Formula, Space group, Case, Functional, Remark, Result
Sc4IrCo2, "R-3m, no. 166", "neutral vacant Co site, 28 atoms/cell", PBEsol, -, density of states within about 0.4 eV of the Fermi energy 0.618 states/eV per atom
Ca2Pt2In3Sn, "Cm, no. 8", "substitutional Zn on the In site (next to 5 Ca, 3 In, 3 Pt and 1 Sn), 16.7% Zn-doped", PBEsol, -, density of states within about 0.4 eV of the Fermi energy 0.391 states/eV per atom
Au3Ag2In, "P-6m2, no. 187", "neutral vacant In site, 24 atoms/cell", MS-PBEl, doubtful, density of states within about 0.4 eV of the Fermi energy 0.341 states/eV per atom
Mg4Pd5Bi4, "R3m, no. 160", "substitutional In on the Mg site (13-fold site), 25% In-doped", r2SCAN, -, density of states within about 0.4 eV of the Fermi energy 0.323 states/eV per atom
YCo3Ga2, "P6/mmm, no. 191", -, r2SCAN, -, density of states within about 0.4 eV of the Fermi energy 0.668 states/eV per atom; spin polarization near E_F -34.09 %; maximum atom-resolved spin moment 1.775 Bohr magnetons
La2Cu3GaGe4, "P-4m2, no. 115", "substitutional In on the Ge site (site 1 of 3), 1/16 substitution", HSE12, -, density of states within about 0.4 eV of the Fermi energy 0.178 states/eV per atom
CaZn2Al2, "Cmme, no. 67", "substitutional Tl on the Al site (5-fold site), 1/12 substitution", HSE06, -, density of states within about 0.4 eV of the Fermi energy 0.304 states/eV per atom
La3Ag3Zn8, "C2/m, no. 12", "substitutional Hf on the La site (site 1 of 2), 1/6 substitution", LDA, -, density of states within about 0.4 eV of the Fermi energy 0.597 states/eV per atom